Q: What does transition-state theory on rev-vdW-DF2//r2SCAN+rVV10 give for the reaction SiMe3(NHSiMe3) → SiMe3* + NHSiMe3* (with one of the surface's OH pulled off it and onto the Si, so that the unit has no bond to the surface; SiMe3(NHSiMe3) = hexamethyldisilazane) on amorphous HfO2 with 6.7 OH per nm² (1.19 nm² cell, gas at 10 Pa) (remark: this method missed its lab check on sticking probabilities; a product has no bond to the surface, and might desorb; one patch of a glass that a learned potential made; the product can fall back, so it assumes a further step that takes 1 s; with estimated vibrations)?
A: The log10 of the net rate per site in s⁻¹, ignoring competing reactions (150 °C) is -9.8, the log10 of the net rate per site in s⁻¹, ignoring competing reactions (250 °C) is -10.3, the log10 of the net rate per site in s⁻¹, ignoring competing reactions (350 °C) is -11.3 and the log10 of the net rate per site in s⁻¹, ignoring competing reactions (450 °C) is -12.0.